Compound  Space group  System  Theory  Remark  Result
gas-phase reaction HfF(OMe)3 → HfF(OMe)2 + OMe  -  -  PBE0-D3(BJ)  -  R(Hf-O_LG) in the reactant, LG = leaving group 1.906 Å; total Wiberg-Mayer bond order to the leaving ligand 0.99; inverse compliance constant of the breaking bond 424 N/m; Σq_Bader over the atoms of the leaving ligand, reactant state -0.66 e; electronic dissociation energy with fragments kept at their geometries in the reactant 511 kJ/mol
3C-SiC (space group F-43m) doped with 1.5×10²¹ cm⁻³ P occupying 3.12% of the C sites  -  periodic dopants in the neutral charge state, lattice vectors of the r2SCAN-relaxed undoped host, spin-orbit effects omitted  TASK on r2SCAN geometries  not checked against measurements  band velocity renormalization v/v_undoped at the Fermi surface (corrected for Brillouin-zone folding) 1; unfolded spectral weight at the Fermi wave vector kF 92 %; proportion of the band's wavefunction weight on P sites at E = EF 3.3 %; band weight on replaced host atom (undoped, at FS) 0.9 %
Mo5Si3  I4/mcm  randomly placed Si atoms on Mo sites, 6.2 per 100 lattice sites, or 10% of the Mo sites  DFT (PBEsol)  -  D_calc 7.85 g cm⁻³; volume dilatation referred to a perfect lattice of as many sites (uncertain by no less than 0.5 percentage points) 0.0 %
bare Cu(111)  -  inhibitor layer of CF3COOH (bound by CF3COOH → C2O2F3* + ½ H2), 1.48 nm² cell  rev-vdW-DF2//r2SCAN+rVV10  r2SCAN+rVV10 missed its lab check on layers' densities and losses  saturation density of molecules, until sites are exhausted or further molecules bind over 0.5 eV more weakly than the first 6.1 molecules per nm²
gas-phase abstraction Ru(chd)(CO)3 + OH → Ru(cyclo[CH2CHCHCHCHCH])(CO)3 + H2O  -  chd: 1,3-cyclohexadiene  PBE0-D3(BJ)//ωB97X-D3(BJ)  the same calculation in ωB97M-V missed its lab check on transition metals' reaction enthalpies  ΔH of reaction at 298 K -125.3 kJ/mol
isolated system of one neutral silicon atom and one neutral iron atom  -  for the lowest-energy unrestricted determinant found  scalar-relativistic r2SCAN  -  expectation value of S² at a separation of 0.5 Å 2.00; expectation value of S² at a separation of 0.6 Å 2.01; expectation value of S² at a separation of 0.7 Å 2.01; expectation value of S² at a separation of 0.8 Å 2.01; expectation value of S² at a separation of 0.9 Å 2.01; expectation value of S² at a separation of 1 Å 0.00
isolated system of one neutral antimony atom and one neutral lanthanum atom  -  head-on impact, CM-frame energies, lowest electronic state obtained  scalar-relativistic MP2  not checked against measurements  turning-point distance for a collision energy of 1000 eV 0.745 Å; turning-point distance for a collision energy of 3000 eV 0.536 Å
zinc blende SiGe  F-43m  B in an interstitial position, an ordered alloy, charge -1, atom: Ge with 1 B at 2.06 Å and 2 Si at 2.28 to 2.56 Å, part of the defect  r2SCAN ΔSCF  such values missed their lab check; one k-point can split like atoms by about 0.3 eV  change in germanium 2p binding energy from its perfect-crystal value -0.61 eV; initial-state contribution to the Ge 2p core-level shift relative to the perfect crystal -0.42 eV; core-hole screening component of the germanium 2p XPS chemical shift vs. the defect-free crystal -0.19 eV
HCl-mediated Sn–O bond scission in aqueous Sn(OH)3-OSn(OH)2CH3 (a molecular model of a tin-oxo photoresist)  -  1 M pre-complexed etchant, +3 explicit H2O, new metal-ligand bond forms first  ωB97M-V/C-PCM//B3LYP-D4  this method missed its lab check; includes the metal's uptake of water; the metal may hold too few waters; forms with a further bridge, which can be much lower, were left out  G_rel of the reactant complex (RC) at 25 °C, with the infinitely separated reactants set to zero -55.5 kJ/mol; relative Gibbs energy of TS1 (Sn-Cl formation, 25 °C, separated reactants taken as zero) -40.3 kJ/mol; relative free energy of the pre-cleavage intermediate carrying a new non-aqua ligand on the metal (25 °C, sum of isolated reactants set to zero) -102.4 kJ/mol; Gibbs free energy of TS2 (Sn–O bond cleavage) relative to the separated reactants at 25 °C -72.4 kJ/mol; ΔGPC relative to isolated reactants (T = 25 °C) -94.2 kJ/mol
gaseous HfF2(NMe2)⁻  -  anion of: (dimethylamido)difluorohafnium  ωB97M-V//ωB97X-D3(BJ)  -  ground-state multiplicity 1
4H-SiC  P63mc  diffusion of the Te_{Si}-V_{Si} complex, path: the lowest for long-range travel within one plane, charge +1  r2SCAN meta-GGA  a rival form or path lies close; the supercell may bias an open shell's anisotropy; not checked against measurements  Em(ΔV/V0 = -1.5%, hydrostatic strain) 5.892 eV; Em(ΔV/V0 = +1.5%, hydrostatic strain) 5.399 eV; diffusion barrier at -2% equibiaxial strain in the (001) plane 6.296 eV; diffusion barrier at +2% equibiaxial strain in the (001) plane 5.051 eV; migration energy at -1% strain under uniaxial stress along [100], most favorable orientation 5.811 eV; migration energy at +1% strain under uniaxial stress along [100], most favorable orientation 5.524 eV
reaction SiH2Cl2* → SiH2Cl* + Cl* on Si-terminated C54-TiSi2(111) precovered with 10.3 Cl per nm²  -  lateral cell area: 1.36 nm²  harmonic transition-state theory on RPBE//rev-vdW-DF2  the layer has a lower arrangement that the search missed; the surface itself rearranges; counts from the reactant's rearranged layer; may include a further rebuilding of the surface; only an estimate, as no saddle converged  log10 of the unblocked reaction probability per gas-surface encounter at 300 °C (no blocking by the layer) -42.8